DFT results

Task: estimate the r2SCAN result for SmMn4Al8 (I4/mmm, No. 139) (remark: 4f moments left out).
Answer: magnetic moment 0.00 μB per atom

Task: estimate the r2SCAN result for CaTa2Ru3 (P4/mmm).
Answer: shear modulus 86 GPa and Young's modulus 216 GPa

Task: estimate the r2SCAN, with independent particles result for Ni2ZnSi2 (P-3m1, No. 164).
Answer: film's extinction coefficient k at 193 nm 2.61, film's refractive index n at 193 nm 1.86 and thickness for an optical density of 3 at 193 nm 41 nm

Task: estimate the r2SCAN result for TeO2 (P212121, No. 19).
Answer: calculated Kane energy of the transition across the least direct gap 1.30 eV

Task: estimate the HSE06, of the electrons alone, at long wavelengths result for scheelite-type CaMoO4 (I41/a, No. 88).
Answer: birefringence 0.001 and refractive index 1.873
As measured, CaMoO4 (I41/a) has a size of the birefringence of 0.011 (powellite, at 589 nm) and a refractive index of 1.97 (powellite, at 589 nm, single listed index).

Q: What does Boltzmann equation in r2SCAN+rVV10 give for Ga2BiSb (I-42d, No. 122)?
A: The share of the lattice thermal conductivity that is tunnelling between modes at 300 K by the Boltzmann equation in r2SCAN is 0.69 % and the mean width of the phonons, as a share of their frequency, at 300 K by the Boltzmann equation in r2SCAN is 0.42 %.

Task: estimate the a calculation of effective masses (r2SCAN on HSE06's structure, without spin-orbit coupling) result for wurtzite SiC.
Answer: holes' least distance to the next band, among the states near their edge 0.00 eV, hole mass in the lightest direction 1.15 mₑ, hole mass in the heaviest direction 1.40 mₑ, distance from the holes' edge to the other spin's 0.00 eV and holes' distance to the next band at their edge 0.00 eV
As measured, SiC (6H, P63mc) has a hole mass of 1 m_e (p-type, Hall measurements).

Task: estimate the r2SCAN result for C14 MgCo2.
Answer: ratio of the second-greatest to the greatest of the three principal plasma energies 1, share of sunlight that a flat surface absorbs 29 %, transmittance of daylight through a film 10 nm thick 24 %, plasmonic quality −ε1/ε2 at 633 nm 0.54, reflectance at 633 nm 63 % and contrast of the reflectance between polarisations at 633 nm 4 points

Task: estimate the r2SCAN result for ZrNbSb (Pnma, No. 62).
Answer: ratio of the second-greatest to the greatest of the three principal plasma energies 0.96, share of sunlight that a flat surface absorbs 45 %, transmittance of daylight through a film 200 nm thick 0.00 %, plasmonic quality −ε1/ε2 at 555 nm 0.00, reflectance at 555 nm 52 % and contrast of the reflectance between polarisations at 555 nm 2 points

Q: What does r2SCAN give for the (01-12) Sc3Cu2Ga surface (P-3m1, No. 164)?
A: The surface energy is 1.49 J/m².

Task: estimate the r2SCAN result for YHf2N3 (P-3m1, No. 164).
Answer: formation energy -1.97 eV per atom

Q: What does r2SCAN give for Mg2NiIn8 (P4/mmm)?
A: The volume is 22.8 Å³ per atom.